Calculated properties

- N8Sc3Ti5 in R-3m, rhombohedral, (01-12)-oriented surface, Sc2Ti2N4 termination above ScTi3N4 and, on the other side, ScTi3N4 termination above Sc2Ti2N4: r2SCAN avg. surface energy γs 1.42 J/m², azimuthally averaged mean surface stress (tensile > 0) 3.6 N/m
- BaCa2SrTe4 in P2/m, monoclinic, (10-1)-oriented surface, Te termination above SrCa and, on the other side, BaCaTe2 termination above Te: r2SCAN+rVV10 avg. surface energy γs 0.42 J/m², azimuthally averaged mean surface stress (tensile > 0) 0.7 N/m
- AsPSiZn in Cc, monoclinic, (001)-oriented surface, a half-occupied layer of AsP termination above ZnSi: r2SCAN avg. surface energy γs 1.14 J/m², depth of empty surface states below the conduction band minimum 0.59 eV, azimuthally averaged mean surface stress (tensile > 0) 1.3 N/m
- Al2Pt5Y in I4/mmm, tetragonal, (103)-oriented surface, Pt termination above Y and, on the other side, Al termination above Pt: r2SCAN avg. surface energy γs 1.95 J/m², azimuthally averaged mean surface stress (tensile > 0) 1.2 N/m
- ZrPtGa in P-62c, (0001) surface, ending in Pt over 3 Ga and, on the other side, ending in Zr3Pt over Pt: r2SCAN avg. surface energy γs 1.99 J/m², azimuthally averaged mean surface stress (tensile > 0) 1.2 N/m
- Sc5S7 in C2/m, (001) surface, ending in S over Sc: r2SCAN avg. surface energy γs 0.54 J/m², azimuthally averaged mean surface stress (tensile > 0) -0.6 N/m
- Al4CoLa in Pmma, orthorhombic, (100)-oriented surface, a half-occupied layer of Al termination above Al and Al and, on the other side, a half-occupied layer of Al termination above LaCoAl: r2SCAN avg. surface energy γs 1.64 J/m², azimuthally averaged mean surface stress (tensile > 0) 1.1 N/m
- tetragonal pentatantalum trisilicide, (001)-oriented surface, Si termination above 2 Ta and, on the other side, 2 Ta termination above TaSi2: r2SCAN avg. surface energy γs 3.01 J/m², azimuthally averaged mean surface stress (tensile > 0) 1.3 N/m
- FeO6RuSn in P4_2nm, tetragonal, (001)-oriented surface, a half-occupied layer of SnO2 termination above FeO2 and, on the other side, a half-occupied layer of SnO2 termination above RuO2: r2SCAN avg. surface energy γs 1.87 J/m², azimuthally averaged mean surface stress (tensile > 0) 1.4 N/m
- O8TaTi3 in P2, monoclinic, (010)-oriented surface, 2 O termination above Ti: r2SCAN avg. surface energy γs 1.26 J/m², azimuthally averaged mean surface stress (tensile > 0) 2.0 N/m
- ScMg2Rh in I4/mmm, (103) surface, ending in Mg over Mg and Mg and, on the other side, ending in Rh over Sc: r2SCAN avg. surface energy γs 1.33 J/m², azimuthally averaged mean surface stress (tensile > 0) 0.6 N/m
- CuZr3 in P4/mmm, tetragonal, (001)-oriented surface, Cu termination above Zr and, on the other side, Zr termination above Zr and Zr: r2SCAN avg. surface energy γs 1.80 J/m², azimuthally averaged mean surface stress (tensile > 0) 1.1 N/m
- Mn2Se4Zn in Fd-3m, cubic, (110)-oriented surface, Se termination above Mn and, on the other side, ZnMnSe2 termination above Se: r2SCAN avg. surface energy γs 0.53 J/m², azimuthally averaged mean surface stress (tensile > 0) 0.2 N/m
- Fe6AlGe in P4/mmm, (001) surface, ending in FeGe over 2 Fe and, on the other side, ending in 2 Fe over FeAl: r2SCAN avg. surface energy γs 2.07 J/m², azimuthally averaged mean surface stress (tensile > 0) 2.1 N/m
- AuSn3Sr3 in C2/m, monoclinic, (001)-oriented surface, SrAu termination above Sn and, on the other side, SrSn termination above SrSn, SrSn and SrSn: r2SCAN avg. surface energy γs 0.57 J/m², azimuthally averaged mean surface stress (tensile > 0) 0.6 N/m
- ordered Sn0.5Ge0.5 in P6_3mc, hexagonal, (0001)-oriented surface, Ge termination above Sn and, on the other side, Sn termination above Ge: r2SCAN avg. surface energy γs 1.05 J/m², azimuthally averaged mean surface stress (tensile > 0) -0.2 N/m
- In2NiY6 in P-62m, hexagonal, (0001)-oriented surface, Y3Ni termination above Y3In2 and, on the other side, Y3In2 termination above Y3Ni: r2SCAN avg. surface energy γs 1.09 J/m², azimuthally averaged mean surface stress (tensile > 0) 1.3 N/m
- Bi3O7Rh in C222_1, orthorhombic, (111)-oriented surface, O termination above O and Rh and, on the other side, O termination above Bi and BiO: r2SCAN avg. surface energy γs 0.71 J/m², azimuthally averaged mean surface stress (tensile > 0) 0.3 N/m
- CsK2 in P6_3/mmc, hexagonal, (10-11)-oriented surface, 2 K termination above K and, on the other side, Cs termination above Cs and K: r2SCAN avg. surface energy γs 0.11 J/m², azimuthally averaged mean surface stress (tensile > 0) 0.0 N/m
- OZr4 in R-3, rhombohedral, (01-12)-oriented surface, a half-occupied layer of Zr termination above 2 Zr and 2 O and, on the other side, a half-occupied layer of Zr termination above 2 Zr and O: r2SCAN avg. surface energy γs 2.01 J/m², azimuthally averaged mean surface stress (tensile > 0) 1.5 N/m
- CdCu2GeS2Se2 in Fmm2, orthorhombic, (111)-oriented surface, a half-occupied layer of Cd termination above S and, on the other side, a half-occupied layer of Cd termination above Se: r2SCAN avg. surface energy γs 0.53 J/m², azimuthally averaged mean surface stress (tensile > 0) 0.1 N/m
- Ge2Hf3 in P4/mbm, tetragonal, (100)-oriented surface, Hf termination above Ge and, on the other side, Ge termination above Hf: r2SCAN avg. surface energy γs 2.02 J/m², azimuthally averaged mean surface stress (tensile > 0) 1.9 N/m
- Ba2BiIr3O12 in C2/m, (20-1) surface, ending in Bi over Ba and, on the other side, ending in Ba over O: r2SCAN avg. surface energy γs 0.64 J/m², azimuthally averaged mean surface stress (tensile > 0) -0.5 N/m
- AlBa6Zn in I4/mmm, tetragonal, (101)-oriented surface, Ba termination above Zn and, on the other side, Ba termination above Ba and Al: r2SCAN avg. surface energy γs 0.41 J/m², azimuthally averaged mean surface stress (tensile > 0) 0.4 N/m